| crystal | symmetry | case | functional | remark | result | experiment |
|---|---|---|---|---|---|---|
| tetragonal Ca$_2$AgInO$_4$ | P4/mmm | - | SevenNet-0 (machine-learned potential) | - | minimum optical phonon frequency ω$_{min}$ at the Γ point (imaginary modes negative) -162.4 cm-1 | - |
| orthorhombic ZrSnS$_4$ | Cmmm | - | PET-OMat-S (machine-learned potential) | - | minimum optical phonon frequency ω$_{min}$ at the Γ point (imaginary modes negative) -39.23 cm-1 | - |
| rhombohedral ScGaO$_3$ | R32 | - | DFT (PBE) | - | minimum optical phonon frequency ω$_{min}$ at the Γ point (imaginary modes negative) 158.8 cm-1; orientationally averaged electronic relative permittivity ε$_r$,∞ 4.662; long-wavelength index of refraction (isotropic average) 2.159; double refraction (n$_e$ − n$_o$) -0.074 | - |
| tetragonal RuNi | P4/mmm | [001]–[100] shear strain: +3% | DFT (PBEsol) | - | minimum optical phonon frequency ω$_{min}$ at the Γ point (imaginary modes negative) 176.8 cm-1 | - |
| CuPt-ordered InGaSb2 | R3m | +2% biaxial strain in the (0001) plane | DFT (PBEsol) | - | minimum optical phonon frequency ω$_{min}$ at the Γ point (imaginary modes negative) 34.93 cm-1 | - |
| α2-Ti$_3$Al | - | [0001]–[1$\bar{1}$00] shear strain: +2.4% | MEAM (force field) | - | minimum optical phonon frequency ω$_{min}$ at the Γ point (imaginary modes negative) 130.1 cm-1 | - |
| AuZn | P63/mmc | - | DFT (PBE) | - | minimum optical phonon frequency ω$_{min}$ at the Γ point (imaginary modes negative) 69.07 cm-1 | - |
| orthorhombic ZrTiC$_2$ | Pmmn | - | PET-OMAD-S (machine-learned potential) | doubtful: it relaxed to a cell whose proportions differ from the given one's by over 8% | minimum optical phonon frequency ω$_{min}$ at the Γ point (imaginary modes negative) 167.5 cm-1 | - |
| GdAuSb2 | P4/nmm | - | MACE-MPA-0 (machine-learned potential) | - | minimum optical phonon frequency ω$_{min}$ at the Γ point (imaginary modes negative) 46.71 cm-1 | - |
| orthorhombic In$_3$GaNAs$_3$ | Pmm2 | - | DFT (PBEsol) | - | minimum optical phonon frequency ω$_{min}$ at the Γ point (imaginary modes negative) 27.61 cm-1 | - |
| orthorhombic Ga$_2$AsCl | Pmn2$_1$ | biaxially strained by -2% in the (001) plane | PET-MAD-S 1.6 (machine-learned potential) | - | minimum optical phonon frequency ω$_{min}$ at the Γ point (imaginary modes negative) 43.70 cm-1 | - |
| hexagonal FeP | P6$_3$/mmc | - | DFT-LDA | - | minimum optical phonon frequency ω$_{min}$ at the Γ point (imaginary modes negative) 156.0 cm-1 | - |
| InN | - | uniaxial strain ∥ [1$\bar{1}$00]: +0.75% | r2SCAN meta-GGA | - | minimum optical phonon frequency ω$_{min}$ at the Γ point (imaginary modes negative) 86.90 cm-1 | - |
| orthorhombic VWC$_2$ | Pmm2 | - | PET-MAD-S 1.6 (machine-learned potential) | - | minimum optical phonon frequency ω$_{min}$ at the Γ point (imaginary modes negative) 229.3 cm-1 | - |
| YbMnO2 | R-3m | - | PET-OMat-S (machine-learned potential) | not the ground state | minimum optical phonon frequency ω$_{min}$ at the Γ point (imaginary modes negative) 117.3 cm-1 | - |
| ZrSSe | P-3m1 | on the lattice of SnSSe | PBE+D3(BJ) | - | minimum optical phonon frequency ω$_{min}$ at the Γ point (imaginary modes negative) 27.15 cm-1 | - |
| full-Heusler Li2NaSb | Fm-3m | - | DFT-LDA | - | minimum optical phonon frequency ω$_{min}$ at the Γ point (imaginary modes negative) 145.7 cm-1 | - |
| IrCo3Si4 | R3 | -2% biaxial strain in the (0001) plane | GFN1-xTB (tight binding) | - | minimum optical phonon frequency ω$_{min}$ at the Γ point (imaginary modes negative) 122.9 cm-1 | - |
| tetragonal Hg$_2$SSe | P$\bar{4}$m2 | uniaxial strain ∥ [001]: +1% | r2SCAN meta-GGA | - | minimum optical phonon frequency ω$_{min}$ at the Γ point (imaginary modes negative) 13.92 cm-1 | - |
| InGaS2 | R3m | - | r²SCAN+rVV10 | - | minimum optical phonon frequency ω$_{min}$ at the Γ point (imaginary modes negative) 60.95 cm-1 | - |
| rhombohedral YSb$_5$O$_{12}$ | R$\bar{3}$m | - | MACE-MPA-0 (machine-learned potential) | - | minimum optical phonon frequency ω$_{min}$ at the Γ point (imaginary modes negative) 53.44 cm-1 | - |
| Cd2HgS2Se | P3m1 | +1.6% biaxial strain in the (0001) plane | PBE+D3(BJ) | - | minimum optical phonon frequency ω$_{min}$ at the Γ point (imaginary modes negative) 19.60 cm-1 | - |
| CuAuBrI | Pmm2 | - | vdW-DF-cx | - | minimum optical phonon frequency ω$_{min}$ at the Γ point (imaginary modes negative) -30.42 cm-1 | - |
| cubic CsRbPtCl$_6$ | F$\bar{4}$3m | - | r2SCAN meta-GGA | - | minimum optical phonon frequency ω$_{min}$ at the Γ point (imaginary modes negative) 53.22 cm-1 | - |
| tetragonal Li$_{12}$CrMoN$_8$ | P$\bar{4}$m2 | - | PET-OMat-S (machine-learned potential) | - | minimum optical phonon frequency ω$_{min}$ at the Γ point (imaginary modes negative) 161.7 cm-1 | - |
| cubic PtInAl | F$\bar{4}$3m | - | r2SCAN meta-GGA | - | minimum optical phonon frequency ω$_{min}$ at the Γ point (imaginary modes negative) 163.6 cm-1 | - |
| hexagonal H$_4$NF | - | - | DFT (PBE) | - | minimum optical phonon frequency ω$_{min}$ at the Γ point (imaginary modes negative) 61.74 cm-1; orientationally averaged electronic relative permittivity ε$_r$,∞ 1.779; long-wavelength index of refraction (isotropic average) 1.334; double refraction (n$_e$ − n$_o$) 0.001 | refractive index 1.315 (solid, at 589 nm, hexagonal) |
| trigonal SnSi$_4$C$_5$ | P3m1 | - | GFN1-xTB (tight binding) | - | minimum optical phonon frequency ω$_{min}$ at the Γ point (imaginary modes negative) 88.58 cm-1 | - |
| tetragonal ScZnAlC$_2$ | P$\bar{4}$m2 | - | MACE-MPA-0 (machine-learned potential) | - | minimum optical phonon frequency ω$_{min}$ at the Γ point (imaginary modes negative) 71.28 cm-1 | - |
| HfNbO4 | I-4m2 | - | MACE-MPA-0 (machine-learned potential) | - | minimum optical phonon frequency ω$_{min}$ at the Γ point (imaginary modes negative) 77.09 cm-1 | - |
| hexagonal Y$_5$Si$_3$Ge | P6$_3$/mcm | - | DFT (PBE) | - | minimum optical phonon frequency ω$_{min}$ at the Γ point (imaginary modes negative) 52.37 cm-1 | - |
| LaYO3 | P3m1 | -3.6% biaxial strain in the (11-20) plane | DFT (PBE) | - | minimum optical phonon frequency ω$_{min}$ at the Γ point (imaginary modes negative) 121.0 cm-1; orientationally averaged electronic relative permittivity ε$_r$,∞ 4.685; long-wavelength index of refraction (isotropic average) 2.164 | - |